First-principles data

Formula, Space group, Case, Functional, Remark, Result
orthorhombic titanium disilicide, "Fddd, orthorhombic", "vacancy-assisted Pd migration, Si sublattice, paired with V_Si, lattice parameters a < b < c, rich limits at the elemental references or the onset of spontaneous vacancy formation, other compounds not considered", RPBE on r²SCAN geometries, the same calculation in r2SCAN missed its lab check; an upper bound; diffusion in real samples may be far faster, Q with thermal equilibrium vacancies (Ti-rich limit) 1.93 eV; Q with thermal equilibrium vacancies (Si-rich limit) 2.70 eV
cubic ruthenium aluminide, "Pm-3m, cubic", "vacancy-assisted Ag migration, substitutional on the Ru site, paired with a Ru vacancy, chemical potentials limited by the elemental phases or spontaneous vacancy formation, competing compounds neglected", optB86b-vdW on r²SCAN geometries, the same calculation in r2SCAN missed its lab check; an upper bound; diffusion in real samples may be far faster, Q with thermal equilibrium vacancies (Ru-rich limit) 3.82 eV; Q with thermal equilibrium vacancies (Al-rich limit) 2.56 eV
cubic nickel monoaluminide, "Pm-3m, cubic", "vacancy-assisted Ti migration, substitutional on the Ni site, paired with a Ni vacancy, chemical potentials limited by the elemental phases or spontaneous vacancy formation, competing compounds neglected", DFT-r2SCAN, this method missed its lab check; an upper bound; diffusion in real samples may be far faster, Q with thermal equilibrium vacancies (Ni-rich limit) 3.78 eV; Q with thermal equilibrium vacancies (Al-rich limit) 2.72 eV
TiC, Fm-3m, "Co migration by the vacancy mechanism, on Ti's site, paired with a vacancy of Ti, rich limits set by the pure elements or spontaneous vacancies, ignoring other compounds", DFT-r2SCAN, this method missed its lab check; an upper bound; a lower path may be missing; diffusion in real samples may be far faster, Q with thermal equilibrium vacancies (Ti-rich limit) 9.87 eV; Q with thermal equilibrium vacancies (C-rich limit) 9.07 eV
cubic titanium nitride, "Fm-3m, cubic", "vacancy-assisted Fe migration, substitutional on the Ti site, paired with a Ti vacancy, chemical potentials limited by the elemental phases or spontaneous vacancy formation, competing compounds neglected", optB86b-vdW on r²SCAN geometries, the same calculation in r2SCAN missed its lab check; diffusion in real samples may be far faster, Q with thermal equilibrium vacancies (Ti-rich limit) 5.55 eV; Q with thermal equilibrium vacancies (N-rich limit) 3.04 eV
W2C, P-31m, "Ag migration by the vacancy mechanism, on W's site, paired with a vacancy of W, rich limits set by the pure elements or spontaneous vacancies, ignoring other compounds", DFT-r2SCAN, this method missed its lab check; diffusion in real samples may be far faster, Q with thermal equilibrium vacancies (W-rich limit) 4.29 eV; Q with thermal equilibrium vacancies (C-rich limit) 4.25 eV
tetragonal tungsten disilicide, "I4/mmm, tetragonal", "vacancy-assisted Li migration, substitutional on the Si site, paired with a Si vacancy, chemical potentials limited by the elemental phases or spontaneous vacancy formation, competing compounds neglected", RPBE on r²SCAN geometries, the same calculation in r2SCAN missed its lab check; may not be converged with the cell's size; diffusion in real samples may be far faster, Q with thermal equilibrium vacancies (W-rich limit) 2.15 eV; Q with thermal equilibrium vacancies (Si-rich limit) 2.60 eV
cubic RuTi, "Pm-3m, cubic", "vacancy-assisted Co migration, substitutional on the Ti site, paired with a Ti vacancy, chemical potentials limited by the elemental phases or spontaneous vacancy formation, competing compounds neglected", DFT-r2SCAN, this method missed its lab check; an upper bound; diffusion in real samples may be far faster, Q with thermal equilibrium vacancies (Ru-rich limit) 5.09 eV; Q with thermal equilibrium vacancies (Ti-rich limit) 6.79 eV
cubic niobium, "Im-3m, cubic", "vacancy-assisted Ti migration, on the Nb sublattice, in a pair with one Nb vacancy", DFT-r2SCAN, this method missed its lab check on differences between solutes, intrinsic diffusion activation energy (equilibrium vacancies) 3.23 eV; diffusion activation energy at constant vacancy concentration 0.44 eV
hexagonal zirconium diboride, "P6/mmm, hexagonal", "vacancy-assisted Cu migration, substitutional on the Zr site, paired with a Zr vacancy, chemical potentials limited by the elemental phases or spontaneous vacancy formation, competing compounds neglected", RPBE on r²SCAN geometries, the same calculation in r2SCAN missed its lab check; may not be converged with the cell's size; an upper bound; diffusion in real samples may be far faster, Q with thermal equilibrium vacancies (Zr-rich limit) 9.15 eV; Q with thermal equilibrium vacancies (B-rich limit) 6.17 eV
Re, P63/mmc, "Re migration by the vacancy mechanism, self-diffusion", PBEsol on r²SCAN geometries, -, intrinsic diffusion activation energy (equilibrium vacancies) 5.26 eV
tetragonal Nb4N3, "I4/mmm, tetragonal", "vacancy-assisted Ru migration, substitutional on the Nb site, paired with a Nb vacancy, chemical potentials limited by the elemental phases or spontaneous vacancy formation, competing compounds neglected", RPBE on r²SCAN geometries, the same calculation in r2SCAN missed its lab check; diffusion in real samples may be far faster, Q with thermal equilibrium vacancies (Nb-rich limit) 4.30 eV; Q with thermal equilibrium vacancies (N-rich limit) 2.93 eV
TaN, P-6m2, "Ag migration by the vacancy mechanism, on N's site, paired with a vacancy of N, rich limits set by the pure elements or spontaneous vacancies, ignoring other compounds", RPBE on r²SCAN geometries, the same calculation in r2SCAN missed its lab check; may not be converged with the cell's size; an upper bound; diffusion in real samples may be far faster, Q with thermal equilibrium vacancies (Ta-rich limit) 4.77 eV; Q with thermal equilibrium vacancies (N-rich limit) 6.66 eV
cubic iridium, "Fm-3m, cubic", "vacancy-assisted Cu migration, on the Ir sublattice, in a pair with one Ir vacancy", optB86b-vdW on r²SCAN geometries, the same calculation in r2SCAN missed its lab check on differences between solutes, intrinsic diffusion activation energy (equilibrium vacancies) 4.04 eV; diffusion activation energy at constant vacancy concentration 2.29 eV
cubic zirconium nitride, "Fm-3m, cubic", "vacancy-assisted Mo migration, substitutional on the Zr site, paired with a Zr vacancy, chemical potentials limited by the elemental phases or spontaneous vacancy formation, competing compounds neglected", PBEsol on r²SCAN geometries, the same calculation in r2SCAN missed its lab check; diffusion in real samples may be far faster, Q with thermal equilibrium vacancies (Zr-rich limit) 6.91 eV; Q with thermal equilibrium vacancies (N-rich limit) 3.94 eV
cubic scandium trialuminide, "Pm-3m, cubic", "vacancy-assisted Mn migration, substitutional on the Al site, paired with an Al vacancy, chemical potentials limited by the elemental phases or spontaneous vacancy formation, competing compounds neglected", optB86b-vdW on r²SCAN geometries, the same calculation in r2SCAN missed its lab check; diffusion in real samples may be far faster, Q with thermal equilibrium vacancies (Al-rich limit) 2.78 eV; Q with thermal equilibrium vacancies (Sc-rich limit) 2.14 eV